Simulation summary

Calculations on B20 MnSi (space group #198) with DFT (PBEsol) yield a formation enthalpy of -0.53 eV atom⁻¹. Experiment gives it a formation enthalpy of -60.2 kJ/mol.

With hybrid DFT (HSE06), we obtain for LiSi<sub>2</sub>P<sub>3</sub> (space group #36) a formation enthalpy of -0.36 eV atom⁻¹.

Calculations on Al<sub>3</sub>B<sub>8</sub> (space group #69) with DFT (r2SCAN) yield a formation enthalpy of -0.01 eV atom⁻¹.

With DFT (r2SCAN), we obtain for the (10-11) surface of LiGa<sub>3</sub>N<sub>3</sub>H (space group #156) a specific surface energy of 1.55 J/m^2.

With Boltzmann equation in r2SCAN, we obtain for Ru<sub>2</sub>TiGe (space group #225) a r2SCAN BTE coherent share of κ<sub>lat</sub> at room temperature of 0.00 % and an average phonon broadening relative to mode frequency at room temperature from the BTE with the r2SCAN functional of 0.30 %.

With Boltzmann equation in PET-MAD, on a structure that the potential relaxed and DFT didn't, we obtain for GeTe2 (space group P21/c) (temperature: 300) a relative weight of the Wigner coherence term in κ<sub>lat</sub> at room temperature (BTE with an ML interatomic potential) of 21.68 %, a fractional four-phonon scattering rate Γ<sub>4</sub>/Γ<sub>tot</sub> of heat-carrying phonons at room temperature from the Boltzmann transport equation (BTE) using an ML interatomic potential of 10.9 %, a phonon mean-free-path at a normalised accumulated thermal conductivity of 0.5 at room temperature (Peierls–Boltzmann equation, ML interatomic potential) of 13.2 nm, a lattice contribution to the a-axis thermal conductivity at room temperature (MLFF + BTE) of 0.56 W/(m·K), a b-axis lattice thermal conductivity at room temperature (machine-learned interatomic potential, phonon BTE) of 0.32 W/(m·K) and a lattice thermal conductivity along the c axis at room temperature (BTE, MLIP) of 0.50 W/(m·K).

With r2SCAN+U, we obtain for Na<sub>3</sub>Li<sub>2</sub>Cu<sub>3</sub>Ti<sub>4</sub>O<sub>12</sub> (space group #2) a calculated E<sub>g</sub>^dir of 2.23 eV.

With DFT (r2SCAN), we obtain for the (2 1 0) surface of LaPrFeN<sub>2</sub> (space group #62) an E<sub>vac</sub> − E<sub>F</sub> of 2.53 eV.